First-principles data

| Compound | Case | Theory | Remark | ⁶⁷Zn NQCC (C_Q) [MHz] | Asymmetry parameter of the nuclear quadrupole interaction |
|---|---|---|---|---|---|
| amorphous InGaZnO4 | Zn atom (neighbours O at 1.88, 1.98 and 2.06 Å; H at 1.71 Å; nearest metal Ga at 2.81 Å; 1.71 Å from the defect) at an O vacancy holding one H (charge +1; as H on metal; the missing O was bonded to 1 Ga and 2 Zn; nearest metals Zn at 1.9 Å, Zn at 2.1 Å, Ga at 2.1 Å, Zn at 2.8 Å and In at 3.3 Å) | LAK on r2SCAN geometries | such values missed their lab check; a learned potential made the glass; includes a lasting rearrangement of the glass; the sign means little, as η is near 1 | -20.6 | 0.99 |